First-principles data

orthorhombic Co₃GeSi (space group Cmcm) (moments aligned ferromagnetically) was studied in DFT (LDA), where its theoretical band gap equals 0.00 eV.